ωB97X-D3(BJ) gives the reactant complex of the gas-phase protolysis Hf(OH)3F + H2O → Hf(OH)4 + HF (singlet) an entropy relative to the separated reactants at 298 K and 1 bar of -157.4 J/(mol K) and a total Hirshfeld charge of the reactant 1 fragment of -0.19 e.
ωB97X-D3(BJ) (ωB97X-V for some structures) gives the reactant complex of the gas-phase ligand exchange WH3(O)Cl + AlH3 → WH4(O) + AlH2Cl (singlet) an entropy relative to the separated reactants at 298 K and 1 bar of -152.4 J/(mol K).
ωB97X-D3(BJ) gives the entrance-channel complex of the gas-phase In(CH3)2(OH) + H2O → In(CH3)(OH)2 + CH4 protolysis (singlet) an entropy relative to the separated reactants at 298 K and 1 bar of -143.5 J/(mol K), an internuclear distance R(O–H) of the additional bond between the two reactant fragments of 1.76 Å, a Mayer bond order of the additional O–H bond between the two reactants of 0.12 and a total Hirshfeld charge of the reactant 1 fragment of -0.07 e.
ωB97X-D3(BJ) (ωB97X-V for some structures) predicts that the product complex of the gas-phase ligand exchange Mo(N(CH3)2)4 + Al(CH3)3 → Mo(N(CH3)2)3(CH3) + Al(N(CH3)2)(CH3)2 (singlet) (remark: spin-contaminated) has an entropy relative to the separated reactants at 298 K and 1 bar of -221.6 J/(mol K).
ωB97X-D3(BJ) gives the reactant complex of the gas-phase abstraction MoO2Br2 + GeH3 → MoO2Br + GeH3Br (doublet) an entropy relative to the separated reactants at 298 K and 1 bar of -141.7 J/(mol K), an internuclear distance R(Mo–Ge) of the additional bond between the two reactant fragments of 2.95 Å, a Mayer bond order of the additional Mo–Ge bond between the two reactants of 0.41, a total Hirshfeld charge of the reactant 1 fragment of -0.09 e and a spin density summed over the first reactant's atoms of 0.47.
ωB97X-D3(BJ) gives an intermediate of the gas-phase ligand exchange ScCp3 + AlCl3 → ScCp2Cl + AlCpCl2 (singlet, with both the old and the new bonds) an entropy relative to the separated reactants at 298 K and 1 bar of -172.6 J/(mol K) and a total Hirshfeld charge of the reactant 1 fragment of 0.21 e.
ωB97X-D3(BJ) gives the reactant complex of the gas-phase ligand exchange TaI5 + Al(N(CH3)2)3 → Ta(N(CH3)2)I4 + Al(N(CH3)2)2I (singlet) an entropy relative to the separated reactants at 298 K and 1 bar of -174.7 J/(mol K) and a total Hirshfeld charge of the reactant 1 fragment of 0.20 e.
ωB97X-D3(BJ) predicts that the RC for the gas-phase protolysis MoO2F2 + (CH3)2NNH2 → MoO2(CH3N(CH3)NH)F + HF (singlet) has an entropy relative to the separated reactants at 298 K and 1 bar of -185.3 J/(mol K) and a total Hirshfeld charge of the reactant 1 fragment of -0.25 e.
ωB97X-D3(BJ) (ωB97X-V for some structures) gives a ligand-exchange intermediate for MoCl4(g) + Al(C2H5)3(g) → Mo(C2H5)Cl3(g) + Al(C2H5)2Cl(g) (triplet, with both the old and the new bonds) an entropy relative to the separated reactants at 298 K and 1 bar of -196.9 J/(mol K).
ωB97X-D3(BJ) gives the product-complex minimum on the gas-phase potential energy surface for the protolysis Rh(NH2)F5 + NH3 → Rh(NH2)2F4 + HF (doublet) (remark: spin-contaminated) an entropy relative to the separated reactants at 298 K and 1 bar of -133.3 J/(mol K), an internuclear distance R(F–H) of the additional bond between the two reactant fragments of 1.53 Å, a Mayer bond order of the additional F–H bond between the two reactants of 0.13, a total Hirshfeld charge of the reactant 1 fragment of -0.40 e and a spin density summed over the first reactant's atoms of 1.93.